First-principles data

crystal, space group, theory, V/N [Å³/atom]
CuPt-ordered AlInP2, -, PBE+D3, 23.2
Ag6AlAs, Pmm2, MACE-MPA-0 (machine-learned potential), 17.7